Calculated properties

PBE gives orthorhombic ordered Mg0.25Zn0.75S0.75Te0.25 [Amm2, no. 38] an average bond length from Mg to its 4 closest atoms of 2.510 angstrom.
PBEsol predicts that monoclinic Mg4ZnCdO6 [Cm, no. 8] has an average bond length from Mg to its 4 closest atoms of 1.974 angstrom and an average bond length from Cd to its 4 closest atoms of 2.195 angstrom.
PBE gives orthorhombic ordered Mg0.25Zn0.75O [Amm2, no. 38] an average bond length from Mg to its 4 closest atoms of 1.986 angstrom.
PBEsol predicts that orthorhombic ordered Mg0.5Cd0.5ZnGeO4 [Imm2, no. 44] has an average bond length from Mg to its 4 closest atoms of 2.032 angstrom.
r2SCAN gives Mg2CdSe2S [Cmc21] an average bond length from Mg to its 4 closest atoms of 2.537 angstrom.
PBEsol gives triclinic ordered Hg0.25Mg0.5Zn0.25S0.5Te0.5 [P1, no. 1] an average bond length from Mg to its 4 closest atoms of 2.622 angstrom.
r2SCAN gives Cd2MgZn3O6 [P1] an average bond length from Mg to its 4 closest atoms of 1.998 angstrom.
PBE gives monoclinic ordered Cd0.2Mg0.8O [Cm, no. 8] an average bond length from Mg to its 4 closest atoms of 2.001 angstrom.
r2SCAN predicts that monoclinic ordered Cd0.5Mg0.5Se0.375Te0.625 [Pm, no. 6] has an average bond length from Mg to its 4 closest atoms of 2.711 angstrom.
r2SCAN gives monoclinic Mg2Zn4S3Te3 [Cm, no. 8] an average bond length from Mg to its 4 closest atoms of 2.630 angstrom and an average bond length from Zn to its 4 closest atoms of 2.506 angstrom.
r2SCAN predicts that monoclinic Mg2ZnSi2GeP6 [Cm, no. 8] has an average bond length from Mg to its 4 closest atoms of 2.457 angstrom and an average bond length from Zn to its 4 closest atoms of 2.333 angstrom.